DFT results

Calculations on interstitial O paired with Ta substituting for Mo in Mo (space group Im3̄m) (108-site supercell) with RPBE on rescaled r2SCAN geometries (remark: not checked against measurements; only an order of magnitude, with no vibrational entropy) yield a log₁₀ K_pair at 100 °C (dilute-limit equilibrium ratio of pair concentration to the product of isolated-solute concentrations, all per host atom) of 4.2 and a log₁₀ K_pair at 400 °C (dilute-limit equilibrium ratio of pair concentration to the product of isolated-solute concentrations, all per host atom) of 2.6.